DFT results

formula & system & method & Zr-O(ligand) bond order (Wiberg) & minimum Zr–OH Wiberg bond order & maximum Zr–OH Wiberg bond index & minimum zirconium–water Wiberg bond index & maximum zirconium–water bond order (Wiberg) \\
\hline
aqueous [Zr(NO3)(OH)3(H2O)2] & distorted octahedral, singlet, ligand bound by 1 O; ligand, in any protonation state: nitrate & ωB97M-V/SMD//B3LYP-D4 with no outer waters & 0.33 & 0.87 & 0.93 & 0.29 & 0.30 \\